First-principles data

gas-phase reaction AlMe2(NHtBu) → AlMe2 + NHtBu by r2SCAN-D4//PBE0-D3(BJ) (remark: not checked against measurements) => enthalpy of bond dissociation at 298 K 399.8 kJ/mol